Compound, Symmetry, System, Functional, Remark, Result
YCu4P2, P42/mnm, "(001) surface, 5.6 Å thin film", HSE06, -, calculated electronic band gap 0.0 eV
Ag2ClF2, Fddd, -, r2SCAN, -, mean density of states in a window of roughly ±0.4 eV centred on EF 0.495 states/eV per atom
Ru7Co, P-6m2, "(11-20) surface, 4.0 Å thin film", LDA, -, E_vac − EF 4.4 eV
SnGe15, Amm2, "neutral vacant Ge site (site 1 of 11), in the tin-rich limit, using a cell of 32 atoms", LDA, doubtful: it includes the strain energy of another functional's geometry, defect formation energy 2.4 eV
HfGeO4, P21212, "(010) surface, 10.0 Å thin film", HSE06, -, mean nearest-neighbour distance 1.875 Å; film thickness measured between the outermost atomic centers 9.062 Å; minimum distance between any two atoms 1.769 Å
Ca2Pd6Sb, C2/m, -, r2SCAN, -, lattice constant a 9.893 Å; unit cell dimension b 5.684 Å; unit cell dimension c 6.297 Å
orthorhombic YPdAl, -, "neutral interstitial N atom, 24-site supercell", optB88-vdW, -, mean density of states in a window of roughly ±0.4 eV centred on EF 0.490 states/eV per atom
ScAu2Zn2Ga, P-3m1, "(11-20) surface, 8.9 Å thin film", TM, -, mean density of states in a window of roughly ±0.2 eV centred on EF 0.402 states/eV per atom
CsCl-type PdIn, -, "substitutional Fe impurity at the Pd site, 12.5% Fe doping", r2SCAN, doubtful, net spin magnetisation per cell 2.079 μB
FeRhCu2, I-4m2, -, HSEsol, -, calculated electronic band gap 0.0 eV
SnGe7SeTe7, P1, "substitutional Bi impurity at the Ge site (site 4 of 7), 1 in every 14 substituted", HSE06, doubtful: the cell isn't fully relaxed, calculated maximum bandgap in the neighbourhood of the Fermi energy 0.362 eV; calculated energy gap between occupied and unoccupied states 0.000 eV
Zr3NbBi, C2/m, -, PBEsol, -, formation energy per atom -0.2 eV/atom
Hf2TiTe9, P-1, -, HSE12s, -, mean density of states in a window of roughly ±0.4 eV centred on EF 0.266 states/eV per atom
zircon (ZrSiO4), -, "substitutional Na impurity at the Si site, 1 in every 6 substituted", TM, doubtful: it includes the strain energy of another functional's geometry, substitutional energy 11.5 eV
Zr2ZnGa3, R-3m, "neutral Zr vacancy, 24-atom cell, from the pure elements", r2SCAN+rVV10, -, defect formation energy 2.4 eV
Ba2CuNi3P8, P-4m2, -, PET-OMat-S (machine-learned potential), -, VRH shear modulus G 37.77 GPa; Hill-averaged Young's modulus 99.79 GPa; frequency of the highest optical mode at Γ in the computed cell 447.0 cm-1; mixing energy relative to BaNi2P4 and BaCu2P4 in the I4/mmm structure 0.632 meV atom⁻¹; VRH Poisson's ratio 0.321; polycrystalline longitudinal elastic wave velocity vl 5.366 km/s